Simulation summary

| crystal | case | functional | remark | net Ru GPC at 100 °C [atoms/nm²] | net Ru GPC at 200 °C [atoms/nm²] | net Ru GPC at 300 °C [atoms/nm²] |
|---|---|---|---|---|---|---|
| thermal Ru ALD (Ru(cymene)(CHD) + NH₃) on Ru(101̄5) | doses: 10 Pa for 2 s then 100 Pa for 10 s, with 5 s purges, chd: 1,3-cyclohexadiene, cymene: p-cymene | a mean-field microkinetic model on r2SCAN+rVV10//rev-vdW-DF2 (worse than guessing on published processes) | this model missed its lab check; every site acts as a step edge in the model; the precursor already loosens a ligand as it lands; the model has no sink for the precursor's carbon, so any that stays limits growth; no growth of Ru, with solid C favoured; that may be false, as this functional puts deposition too far uphill | 0.00 | 0.00 | 0.00 |